First-principles data

LaY₅Al₄ in P4/mmm, tetragonal, neutral lanthanum vacancy, supercell of 40 atoms / EV93 / density of electronic states g(E) within roughly 0.4 eV on either side of the Fermi level 0.722 states/eV per atom